[r2SCAN+rVV10] tetragonal (P42/nmc) HfO2 co-doped with 12.5 at.% Al and 6.25 at.% W (cation basis), σ = 0, single SQS configuration, Hf26Al4W2O64 (remark: the tetragonal cell is distorted, and is tetragonal only on average): Born effective charge Z* of Al (average) = 3.26 e, Born effective charge Z* of Hf (average) = 5.18 e, Born effective charge Z* of W (average) = 6.41 e, Born effective charge Z* of O (average) = -2.51 e